First-principles data

Q: What does HSE06 give for interstitial H near the a-HfO2/a-InGaZn4O7 interface (depth of 1.6 Å in amorphous InGaZn4O7 from interface 2, 1 O neighbor(s) in charge state +1, 1 Hf and 2 Zn neighbor(s) in charge state -1) (remark: one site in one model; one charge is only metastable; its depth differs with its charge; this method missed its lab check)?
A: The (+1/-1) charge transition level above the a-InGaZn4O7 VBM is 3.78 eV, the thermodynamic transition level (+1/-1), energy below the conduction band minimum of amorphous InGaZn4O7 is -1.30 eV, the (+1/-1) charge transition level above the a-HfO2 VBM is 3.80 eV and the thermodynamic transition level (+1/-1), energy below the conduction band minimum of amorphous HfO2 is 1.76 eV.

Task: estimate the HISS result for O vacancy decorated with 2 H atoms near the amorphous Al2O3/amorphous InGaZn4O7 interface (depth in a-Al2O3 = 0.4 Å, relative to interface 2) (remark: one site in one model; a metastable level in HSE06; includes a wider rearrangement of the stack; the same calculation in HSE06 missed its lab check).
Answer: (+1/0) charge transition level above the a-InGaZn4O7 VBM 2.01 eV